Relaxed structures from a DFT study of an O vacancy near the interface of monoclinic HfO2(001) on amorphous SiO2

They can include metastable forms and reference structures, such as a clean host or a free molecule. Learned potentials proposed many of the starting structures, and made any amorphous part.

A reaction's end (ClHHf50O177Si39), relaxed in r2SCAN:
268
Lattice="11.4649 0 0 0.1224 11.5557 0 0 0 26.6217" pbc="T T T"
O 10.503 1.848 0.104
O 0.545 4.089 0.058
O 7.953 8.837 0.112
O 3.467 11.328 0.094
O 1.194 6.739 0.241
O 2.918 8.648 0.16
O 6.167 4.161 0.282
O 2.8 2.304 0.509
O 9.662 5.313 0.53
O 7.477 0.255 0.618
O 0.612 9.322 0.561
Hf 5.705 11.41 0.658
O 5.471 6.995 0.806
Hf 3.557 6.776 1.009
Hf 10.012 9.027 0.991
Hf 0.795 2.244 1.221
Hf 7.766 4.508 1.23
Hf 9.143 0.801 1.405
Hf 4.742 3.192 1.364
Hf 0.144 5.59 1.593
Hf 2.433 10.119 1.585
Hf 6.836 8.01 1.685
O 1.213 0.332 1.788
O 8.318 2.702 1.792
O 3.621 4.883 1.759
O 5.851 9.744 1.881
O 10.648 7.367 2.013
O 5.49 1.458 2.34
O 10.149 10.705 2.415
O 0.929 3.784 2.545
O 7.767 6.182 2.459
O 3.312 8.367 2.614
O 10.827 1.763 2.733
O 8.629 8.69 2.732
O 6.306 4.043 2.802
O 1.708 6.287 2.82
O 3.872 10.981 2.806
O 3.567 2.861 3.237
O 10.35 5.137 3.242
O 8.162 0.58 3.291
O 1.264 9.756 3.295
O 5.926 7.612 3.521
Hf 0.223 0.02 3.662
Hf 7.152 2.316 3.669
Hf 2.642 4.626 3.699
Hf 9.511 6.989 3.718
Hf 4.855 9.367 3.768
Hf 3.988 1.069 4.035
Hf 10.877 3.367 4.15
Hf 1.793 7.947 4.146
Hf 8.684 10.323 4.107
Hf 6.337 5.704 4.162
O 1.95 0.797 4.419
O 8.865 3.073 4.477
O 4.337 5.432 4.457
O 6.672 10.065 4.454
O 11.243 7.575 4.578
O 5.881 1.334 5.024
O 1.327 3.652 5.096
O 8.235 5.949 5.106
O 10.568 10.568 5.069
O 3.669 8.267 5.186
O 11.157 1.486 5.326
O 6.604 3.797 5.355
O 2.08 6.101 5.408
O 8.968 8.41 5.387
O 4.389 10.738 5.373
O 3.608 2.045 5.914
O 1.38 8.998 5.934
O 8.296 11.302 5.945
O 10.513 4.398 5.957
O 5.978 6.592 6.065
Hf 1.601 1.749 6.283
Hf 8.488 4.076 6.318
Hf 6.295 10.979 6.306
Hf 3.947 6.381 6.371
Hf 10.868 8.649 6.355
Hf 9.918 0.438 6.717
Hf 5.336 2.759 6.7
Hf 0.787 5.094 6.769
Hf 7.713 7.377 6.789
Hf 3.119 9.673 6.769
O 8.958 2.24 7.082
O 4.348 4.526 7.093
O 6.72 9.148 7.101
O 2.156 11.466 7.072
O 11.35 6.899 7.245
O 6.217 1.062 7.644
O 1.659 3.381 7.694
O 8.599 5.678 7.741
O 10.899 10.291 7.689
O 4.024 7.973 7.784
O 0.109 1.312 7.914
O 7.026 3.654 7.939
O 2.463 5.946 8.02
O 4.791 10.53 7.971
O 9.368 8.219 8.07
O 2.004 9.308 8.53
O 8.871 0.121 8.554
O 4.298 2.439 8.556
O 11.186 4.768 8.6
O 6.707 7.087 8.681
Hf 7.904 1.905 8.875
Hf 3.337 4.225 8.935
Hf 1.069 11.126 8.893
Hf 5.695 8.843 8.972
Hf 10.264 6.553 9.078
Hf 4.703 0.604 9.309
Hf 0.135 2.93 9.324
Hf 7.154 5.237 9.373
Hf 2.554 7.566 9.441
Hf 9.409 9.865 9.404
O 2.689 0.234 9.71
O 5.126 4.951 9.744
O 7.405 9.604 9.735
O 9.618 2.551 9.774
O 0.568 7.115 9.989
O 6.599 0.869 10.223
O 2.031 3.154 10.269
O 8.995 5.461 10.344
O 11.296 10.126 10.316
O 4.467 7.759 10.389
O 0.378 1.05 10.471
O 7.335 3.354 10.474
O 2.858 5.594 10.591
O 5.123 10.229 10.597
O 9.751 7.99 10.811
O 4.309 1.551 11.109
O 2.199 8.815 11.118
O 11.263 3.908 11.199
O 9.013 10.926 11.181
Hf 2.269 1.322 11.453
Hf 4.788 5.904 11.545
O 6.774 6.136 11.464
Hf 9.191 3.666 11.565
Hf 7.054 10.505 11.638
Hf 0.222 8.24 11.726
Hf 6.151 2.249 11.773
Hf 10.633 0.095 11.907
Hf 1.54 4.603 11.973
Hf 3.9 9.371 12.024
O 5.081 3.94 12.367
Hf 8.422 7.066 12.374
O 7.438 8.765 12.367
O 2.839 11.085 12.459
O 9.676 1.852 12.606
O 1.571 6.825 12.582
O 7.141 0.745 12.803
O 2.581 2.944 12.787
O 0.83 0.8 12.949
O 4.16 7.525 12.95
O 0.231 10.024 12.856
O 7.67 3.062 12.98
O 9.372 5.059 13.005
O 5.369 10.611 13.137
O 3.343 5.238 13.216
O 10.563 7.16 13.208
Si 4.011 3.343 13.485
Si 1.539 10.86 13.543
Si 8.328 1.645 13.629
O 4.871 1.809 13.566
O 0.478 4.79 13.61
Si 2.846 6.744 13.585
Si 10.612 5.624 13.91
O 2.311 9.281 13.918
Cl 9.369 11.189 14.106
Si 5.078 0.274 14.213
O 8.051 6.928 14.342
O 3.964 3.647 15.031
O 3.763 0.008 15.069
O 2.572 7.087 15.138
O 1.433 11.282 15.147
O 8.128 1.969 15.252
O 6.21 0.332 15.351
Si 1.996 8.593 15.397
O 10.402 5.353 15.491
Si 8.211 7.457 15.846
O 0.441 8.538 15.779
O 9.283 8.68 15.854
H 10.755 10.766 16.036
Si 2.752 11.087 16.08
Si 6.907 1.496 16.231
O 6.772 7.906 16.408
Si 10.633 9.374 16.391
Si 4.539 3.609 16.52
O 2.81 9.502 16.456
O 5.918 2.756 16.56
O 4.687 5.16 16.926
O 8.709 6.402 17.004
Si 10.108 5.604 17.063
O 2.75 0.336 17.44
O 3.36 2.949 17.395
O 11.353 6.485 17.621
O 4.525 7.738 17.613
O 7.263 0.802 17.66
Si 6.027 8.359 17.752
O 6.248 9.957 17.813
Si 4.065 6.221 17.98
O 10.603 9.396 18.01
O 9.992 4.361 18.135
O 2.464 6.125 18.112
Si 2.857 1.71 18.273
Si 7.072 11.085 18.64
O 1.364 1.972 18.79
Si 1.002 6.293 18.778
O 10.799 0.225 19.197
O 6.566 7.769 19.182
Si 10.13 10.359 19.217
O 8.52 10.585 19.201
O 3.94 1.537 19.437
O 4.771 5.826 19.38
O 0.585 4.976 19.634
Si 10.622 4.195 19.653
O 0.981 7.596 19.71
Si 0.275 1.382 19.83
O 6.062 11.403 19.868
O 10.792 2.658 20.122
Si 6.044 6.53 20.081
O 7.268 5.507 20.279
O 10.659 9.52 20.503
O 1.839 9.925 20.491
Si 4.788 0.752 20.554
Si 0.654 8.813 20.684
O 9.695 4.856 20.808
O 1.103 0.829 21.128
O 5.655 1.817 21.384
O 3.783 11.504 21.438
Si 8.245 5.018 21.472
Si 2.194 11.127 21.535
O 5.478 6.926 21.56
O 7.662 3.591 22.04
O 5.156 4.28 21.98
O 0.675 8.312 22.22
Si 6.149 3.037 22.29
Si 5.021 5.773 22.604
O 8.272 6.16 22.651
O 1.764 10.569 23.021
O 3.539 5.916 23.168
Si 0.82 9.299 23.484
O 6.011 2.458 23.809
O 6.009 5.831 23.887
Si 7.413 6.592 23.975
O 10.845 9.795 24.001
O 7.149 8.16 24.242
O 10.155 0.69 24.329
O 11.246 2.99 24.418
O 1.731 4.671 24.373
O 8.326 10.393 24.498
O 3.518 1.434 24.576
Si 3.23 5.192 24.594
O 1.425 8.416 24.679
O 10.743 5.518 24.761
Si 9.85 10.753 24.814
Si 4.805 2.428 24.864
O 4.157 3.897 24.925
Si 0.348 4.361 25.068
Si 11.104 1.614 25.206
O 8.179 6.021 25.29
Si 7.305 9.403 25.286
O 1.135 1.071 25.682
O 5.973 10.197 25.698
O 3.461 6.206 25.773
Si 9.712 6.227 25.779
Si 2.772 1.094 25.978
O 10.162 7.737 26.016
O 5.239 1.827 26.33
Si 1.419 8.227 26.263
O 10.001 10.772 26.436

A reaction's end (ClHHf50O177Si39), relaxed in r2SCAN:
268
Lattice="11.4649 0 0 0.1224 11.5557 0 0 0 26.6217" pbc="T T T"
O 0.534 4.092 0.049
O 10.482 1.855 0.106
O 2.869 8.65 0.076
O 7.935 8.858 0.126
O 3.438 11.326 0.087
O 1.161 6.741 0.195
O 6.133 4.17 0.297
O 2.769 2.3 0.51
O 9.647 5.302 0.548
O 0.58 9.319 0.494
O 7.443 0.271 0.623
Hf 5.67 11.418 0.684
O 5.452 7.025 0.762
Hf 3.54 6.791 0.947
Hf 9.992 9.028 0.98
Hf 0.771 2.243 1.221
Hf 7.743 4.506 1.234
Hf 9.116 0.8 1.403
Hf 4.712 3.201 1.378
Hf 2.395 10.104 1.542
Hf 0.13 5.595 1.582
O 3.599 4.908 1.747
Hf 6.819 8.002 1.685
O 1.179 0.321 1.774
O 8.299 2.703 1.806
O 5.849 9.743 1.892
O 10.632 7.37 2.009
O 5.464 1.459 2.357
O 10.124 10.702 2.406
O 0.907 3.784 2.542
O 7.744 6.176 2.464
O 3.284 8.369 2.561
O 10.808 1.758 2.744
O 8.611 8.68 2.736
O 6.288 4.037 2.82
O 1.674 6.288 2.819
O 3.846 10.978 2.776
O 3.539 2.866 3.233
O 10.33 5.13 3.242
O 8.136 0.571 3.289
O 1.236 9.744 3.27
O 5.885 7.596 3.503
Hf 0.206 0.013 3.657
Hf 7.137 2.31 3.684
Hf 2.615 4.631 3.696
Hf 9.493 6.981 3.718
Hf 4.829 9.365 3.746
Hf 3.967 1.065 4.026
Hf 1.765 7.944 4.129
Hf 8.665 10.316 4.105
Hf 10.856 3.365 4.157
Hf 6.316 5.701 4.173
O 1.93 0.8 4.406
O 8.85 3.049 4.509
O 4.317 5.41 4.47
O 6.652 10.043 4.459
O 11.223 7.563 4.578
O 5.861 1.327 5.032
O 1.305 3.646 5.099
O 8.219 5.939 5.12
O 10.548 10.559 5.06
O 3.641 8.259 5.158
O 11.143 1.477 5.346
O 6.596 3.793 5.385
O 2.057 6.089 5.415
O 8.949 8.398 5.393
O 4.367 10.733 5.35
O 3.59 2.046 5.91
O 1.359 8.979 5.926
O 8.278 11.309 5.94
O 10.493 4.394 5.967
O 5.955 6.6 6.061
Hf 1.586 1.743 6.287
Hf 8.475 4.064 6.35
Hf 6.277 10.967 6.298
Hf 3.923 6.368 6.376
Hf 10.849 8.629 6.358
Hf 9.905 0.42 6.726
Hf 5.315 2.756 6.713
Hf 3.103 9.659 6.746
Hf 0.77 5.077 6.785
Hf 7.698 7.356 6.798
O 2.122 11.445 7.037
O 8.975 2.244 7.143
O 4.351 4.536 7.123
O 6.713 9.134 7.108
O 11.322 6.874 7.259
O 6.211 1.053 7.657
O 1.643 3.364 7.704
O 10.881 10.277 7.672
O 8.574 5.662 7.774
O 4.002 7.962 7.771
O 4.776 10.525 7.935
O 0.097 1.294 7.96
O 7.016 3.634 7.992
O 2.436 5.93 8.04
O 9.348 8.199 8.07
O 4.286 2.443 8.544
O 2.002 9.303 8.521
O 8.834 0.085 8.551
O 11.151 4.727 8.63
O 6.668 7.05 8.693
Hf 7.91 1.88 8.911
Hf 1.087 11.113 8.884
Hf 3.319 4.219 8.967
Hf 5.661 8.818 8.952
Hf 10.238 6.531 9.095
Hf 4.704 0.601 9.277
Hf 0.155 2.909 9.365
Hf 7.11 5.217 9.428
Hf 9.38 9.832 9.4
Hf 2.491 7.553 9.466
O 2.699 0.282 9.642
O 7.386 9.546 9.743
O 5.1 4.913 9.83
O 9.634 2.42 9.898
O 0.519 7.118 9.979
O 6.59 0.842 10.251
O 2.016 3.19 10.288
O 11.268 10.152 10.265
O 8.972 5.397 10.401
O 4.423 7.744 10.398
O 7.334 3.307 10.534
O 5.115 10.23 10.528
O 0.47 1.036 10.554
O 2.832 5.605 10.62
O 9.707 7.953 10.794
O 4.312 1.608 11.063
O 2.108 8.825 11.125
O 8.966 10.915 11.195
O 11.236 3.871 11.253
Hf 2.33 1.208 11.523
O 6.728 6.119 11.524
Hf 9.2 3.653 11.602
Hf 4.723 5.913 11.611
Hf 7.036 10.459 11.624
Hf 10.615 0.095 11.8
Hf 6.122 2.199 11.79
Hf 0.147 8.268 11.774
Hf 3.849 9.441 11.935
Hf 1.534 4.589 12.014
O 2.96 11.113 12.304
O 5.01 3.869 12.433
Hf 8.412 7.045 12.413
O 7.471 8.753 12.399
O 1.487 6.832 12.562
O 9.608 1.689 12.789
O 2.522 2.879 12.831
O 11.036 9.937 12.839
O 7.192 0.676 12.872
O 4.013 7.648 13.009
O 7.587 3.094 13.061
O 9.361 4.975 13.096
O 5.407 10.533 13.095
O 0.568 0.496 13.221
O 3.299 5.31 13.237
O 10.518 7.105 13.213
Si 3.978 3.17 13.516
O 4.795 1.657 13.572
Si 8.218 1.719 13.649
O 0.472 4.781 13.649
Si 2.735 6.796 13.595
Si 10.601 5.599 13.968
O 1.621 9.443 14.118
Si 4.959 0.105 14.219
Si 0.512 10.759 14.253
O 8.11 6.94 14.387
O 3.734 11.232 14.936
O 3.887 3.536 15.041
O 2.346 7.154 15.121
O 8.151 1.606 15.259
O 6.031 0.221 15.41
Si 1.683 8.583 15.525
O 9.078 9.108 15.523
O 10.419 5.43 15.565
O 1.311 11.513 15.636
Si 8.295 7.697 15.79
Si 10.528 9.769 15.86
H 0.399 1.381 15.989
O 0.156 8.517 16.036
Cl 11.18 2.496 16.141
Si 6.843 1.344 16.233
Si 2.751 11.025 16.183
O 5.989 2.719 16.411
O 6.827 7.916 16.413
Si 4.597 3.557 16.478
O 2.625 9.434 16.536
O 4.807 5.12 16.795
O 9.068 6.93 17.024
Si 10.28 5.867 17.122
O 10.395 10.479 17.317
O 3.197 0.275 17.447
O 3.515 2.921 17.477
O 0.204 6.524 17.623
O 4.605 7.663 17.636
O 7.17 0.762 17.699
Si 6.091 8.318 17.776
Si 4.239 6.111 17.945
O 6.243 9.915 17.873
O 2.666 5.927 18.16
Si 3.052 1.631 18.315
O 10.002 4.717 18.277
Si 7.066 11.038 18.698
O 1.518 1.75 18.76
Si 1.254 6.314 18.821
Si 10.155 10.577 18.905
O 6.674 7.716 19.182
O 8.548 10.593 19.196
O 5.03 5.652 19.277
O 10.767 0.351 19.443
O 4.068 1.569 19.549
Si 10.717 4.37 19.725
O 1.427 7.662 19.682
O 10.846 9.335 19.704
O 0.685 5.131 19.766
Si 0.38 1.466 19.872
O 10.983 2.813 20.03
O 6.091 11.325 19.959
Si 6.179 6.457 20.068
O 7.43 5.497 20.353
Si 0.766 8.91 20.439
O 1.857 10.123 20.432
Si 4.876 0.734 20.656
O 9.826 4.867 20.99
O 1.186 0.987 21.224
O 5.817 1.752 21.473
O 5.49 6.854 21.495
O 3.831 11.543 21.54
Si 8.351 5.024 21.592
Si 2.223 11.23 21.574
O 5.219 4.222 21.973
O 0.489 8.533 22.002
O 7.743 3.603 22.158
Si 6.234 3.018 22.355
Si 5.036 5.723 22.563
O 8.309 6.183 22.752
O 1.747 10.588 23.012
O 3.54 5.854 23.099
Si 0.74 9.338 23.383
O 6.035 2.477 23.882
O 5.988 5.828 23.871
Si 7.38 6.595 24.03
O 10.787 9.835 23.962
O 10.104 0.716 24.336
O 1.689 4.718 24.35
O 7.104 8.16 24.285
O 11.241 2.99 24.412
Si 3.207 5.191 24.549
O 8.277 10.407 24.502
O 3.511 1.431 24.581
O 1.319 8.389 24.567
O 10.679 5.497 24.764
Si 9.802 10.775 24.807
Si 4.788 2.434 24.887
O 4.114 3.892 24.92
Si 0.322 4.37 25.062
Si 11.08 1.621 25.205
Si 7.267 9.418 25.307
O 8.113 6.017 25.367
O 1.11 1.065 25.671
O 3.449 6.229 25.708
O 5.935 10.207 25.722
Si 9.67 6.214 25.796
Si 2.745 1.094 25.973
O 10.12 7.728 26.009
Si 1.371 8.221 26.171
O 5.202 1.837 26.359
O 9.965 10.78 26.428

A reaction's end (ClHHf50O177Si39), relaxed in r2SCAN:
268
Lattice="11.4649 0 0 0.1224 11.5557 0 0 0 26.6217" pbc="T T T"
O 0.566 4.093 0.037
O 10.508 1.859 0.093
O 2.915 8.649 0.109
O 7.964 8.874 0.126
O 3.48 11.335 0.092
O 1.208 6.733 0.209
O 6.166 4.17 0.282
O 2.815 2.31 0.506
O 9.664 5.29 0.533
O 0.615 9.314 0.526
O 7.478 0.263 0.626
Hf 5.702 11.424 0.686
O 5.488 7.013 0.773
Hf 3.575 6.777 0.96
Hf 10.022 9.022 0.984
Hf 0.804 2.236 1.21
Hf 7.772 4.497 1.232
Hf 9.153 0.794 1.404
Hf 4.75 3.193 1.358
Hf 0.163 5.586 1.579
Hf 2.443 10.108 1.564
O 3.639 4.891 1.742
Hf 6.851 8.005 1.685
O 1.224 0.321 1.775
O 8.325 2.69 1.793
O 5.874 9.741 1.886
O 10.657 7.355 1.996
O 5.501 1.452 2.332
O 10.162 10.694 2.407
O 0.948 3.774 2.528
O 7.781 6.171 2.457
O 3.328 8.358 2.582
O 10.841 1.753 2.724
O 8.646 8.676 2.73
O 6.323 4.03 2.809
O 1.718 6.279 2.808
O 3.889 10.973 2.792
O 3.59 2.856 3.235
O 10.379 5.128 3.241
O 8.183 0.566 3.304
O 1.287 9.745 3.283
O 5.936 7.594 3.511
Hf 0.238 0.006 3.652
Hf 7.174 2.304 3.678
Hf 2.658 4.62 3.688
Hf 9.528 6.972 3.712
Hf 4.869 9.354 3.762
Hf 4.006 1.059 4.036
Hf 10.896 3.352 4.143
Hf 1.814 7.932 4.135
Hf 8.699 10.301 4.109
Hf 6.36 5.688 4.166
O 1.97 0.793 4.399
O 8.884 3.069 4.466
O 4.361 5.406 4.456
O 6.686 10.045 4.454
O 11.264 7.573 4.551
O 5.909 1.309 5.033
O 1.35 3.636 5.08
O 8.262 5.922 5.109
O 10.586 10.55 5.052
O 3.694 8.244 5.176
O 11.173 1.464 5.315
O 6.628 3.774 5.376
O 2.109 6.083 5.396
O 8.983 8.379 5.379
O 4.407 10.718 5.374
O 3.635 2.014 5.923
O 1.408 8.955 5.939
O 10.535 4.342 5.971
O 8.317 11.226 5.982
O 6.005 6.561 6.066
Hf 1.622 1.715 6.279
Hf 8.511 4.034 6.338
Hf 10.887 8.623 6.339
Hf 6.314 10.936 6.316
Hf 3.976 6.35 6.369
Hf 9.936 0.424 6.712
Hf 5.367 2.727 6.716
Hf 0.817 5.069 6.753
Hf 7.746 7.333 6.792
Hf 3.144 9.644 6.77
O 8.9 2.168 7.04
O 2.144 11.414 7.03
O 4.383 4.499 7.101
O 6.72 9.087 7.09
O 11.362 6.866 7.204
O 6.242 1.016 7.676
O 1.687 3.346 7.677
O 8.629 5.632 7.748
O 10.919 10.272 7.657
O 4.069 7.927 7.788
O 0.12 1.295 7.899
O 7.043 3.612 7.998
O 2.493 5.907 8.019
O 4.82 10.491 7.986
O 9.403 8.195 8.054
O 8.975 0.138 8.627
O 4.337 2.418 8.563
O 11.257 4.769 8.585
O 2.086 9.288 8.555
O 6.743 7.03 8.706
Hf 7.931 1.867 8.922
Hf 3.36 4.19 8.937
Hf 1.079 11.081 8.893
Hf 5.735 8.787 8.971
Hf 10.279 6.505 9.059
Hf 4.736 0.579 9.302
Hf 0.14 2.91 9.284
Hf 7.199 5.182 9.429
Hf 2.583 7.514 9.446
Hf 9.518 9.827 9.395
O 2.708 0.305 9.601
O 9.587 2.792 9.584
O 7.468 9.61 9.665
O 5.151 4.88 9.791
O 0.585 7.042 9.972
O 2.03 3.149 10.245
O 11.407 9.94 10.198
O 6.624 0.815 10.29
O 9.004 5.516 10.372
O 4.521 7.707 10.409
O 0.376 1.036 10.468
O 7.329 3.271 10.633
O 2.886 5.552 10.627
O 5.176 10.198 10.636
O 9.726 8.001 10.795
O 4.324 1.519 11.11
O 11.252 3.916 11.184
O 2.236 8.637 11.16
O 9.113 10.836 11.258
Hf 2.263 1.307 11.379
O 6.777 6.055 11.514
Hf 7.146 10.424 11.548
Hf 9.222 3.484 11.611
Hf 4.817 5.804 11.58
Hf 0.214 8.214 11.673
Hf 6.146 2.097 11.9
Hf 10.448 0.442 12.045
Hf 1.486 4.601 11.955
Hf 3.965 9.264 12.006
O 2.712 10.928 12.111
Hf 8.471 7.027 12.302
O 7.313 8.672 12.289
O 5.108 3.826 12.511
O 2.494 2.925 12.724
O 1.565 6.723 12.663
O 0.144 9.928 12.827
O 6.977 0.434 12.968
O 0.854 0.71 13.015
O 4.163 7.415 12.971
O 7.841 2.701 13.126
O 9.242 4.971 13.061
O 10.579 7.011 13.06
Si 1.519 10.716 13.242
O 3.34 5.124 13.312
O 4.918 10.488 13.426
Si 3.879 3.302 13.523
O 4.639 1.685 13.596
Si 2.861 6.651 13.621
O 0.383 4.651 13.654
O 9.528 0.584 13.799
Si 8.101 1.273 13.893
Si 10.525 5.552 13.895
O 2.253 9.331 13.927
Si 4.437 0.208 14.345
O 8.325 7.248 14.331
O 2.804 0.106 14.754
H 0.448 3.483 14.939
O 3.637 3.394 15.096
O 2.619 7.116 15.156
O 7.624 1.354 15.432
Si 1.97 8.579 15.376
O 10.33 5.425 15.501
O 9.472 9.392 15.473
O 0.559 10.976 15.619
Si 8.552 8.014 15.714
O 0.393 8.467 15.699
O 5.234 0.323 15.752
Cl 0.328 2.665 15.967
Si 10.929 9.759 16.088
Si 2.141 11.151 16.116
Si 6.351 1.323 16.416
O 7.115 8.347 16.381
O 2.618 9.615 16.448
Si 4.341 3.609 16.514
O 5.745 2.818 16.558
O 4.547 5.195 16.656
O 9.267 7.176 16.939
Si 10.305 5.937 17.035
O 2.409 0.527 17.314
O 4.767 7.706 17.4
O 0.301 6.49 17.454
O 3.316 3.062 17.623
O 10.683 10.075 17.643
Si 6.197 8.425 17.696
Si 4.248 6.235 17.849
O 6.798 0.843 17.887
O 6.077 9.988 18.011
O 9.956 4.858 18.241
Si 2.818 1.713 18.33
O 2.713 6.236 18.281
Si 1.206 6.419 18.781
Si 6.93 11.08 18.832
O 1.478 2.025 19.121
O 5.108 5.714 19.11
O 6.748 7.749 19.081
Si 10.114 10.596 19.068
O 8.492 10.688 19.105
O 4.034 1.193 19.233
O 10.702 0.462 19.362
O 1.118 7.802 19.596
Si 10.657 4.481 19.695
O 0.656 5.195 19.693
Si 0.218 1.573 20.009
Si 6.192 6.523 19.981
O 10.787 2.909 20.06
O 10.639 9.527 20.166
O 6.081 11.268 20.207
O 7.416 5.558 20.319
O 1.748 10.183 20.499
Si 4.759 0.739 20.601
Si 0.648 8.974 20.571
O 9.806 5.016 20.967
O 5.592 1.958 21.241
O 0.909 0.987 21.38
O 5.444 6.936 21.382
O 3.539 0.17 21.544
Si 8.319 5.075 21.56
Si 2.081 11.305 21.644
O 5.188 4.353 21.927
O 7.685 3.634 22.056
O 0.583 8.459 22.105
Si 6.149 3.09 22.233
Si 5.014 5.849 22.513
O 8.294 6.208 22.735
O 3.529 5.957 23.09
O 1.714 10.614 23.084
Si 0.76 9.323 23.458
O 5.975 2.445 23.724
O 5.967 5.952 23.819
Si 7.393 6.641 24.021
O 10.781 9.787 23.993
O 10.173 0.701 24.323
O 1.715 4.745 24.337
O 7.164 8.21 24.273
O 11.291 2.989 24.399
Si 3.236 5.225 24.523
O 8.297 10.464 24.521
O 3.504 1.44 24.56
O 1.369 8.391 24.622
Si 4.795 2.438 24.819
O 4.152 3.913 24.826
O 10.695 5.49 24.755
Si 9.832 10.78 24.821
Si 0.354 4.377 25.052
Si 11.122 1.624 25.201
O 8.126 6.031 25.343
Si 7.3 9.453 25.314
O 1.146 1.073 25.694
O 3.492 6.216 25.719
O 5.954 10.218 25.718
Si 9.685 6.21 25.787
Si 2.786 1.1 25.975
O 10.143 7.718 26.014
Si 1.415 8.22 26.218
O 5.238 1.851 26.292
O 10.006 10.784 26.438
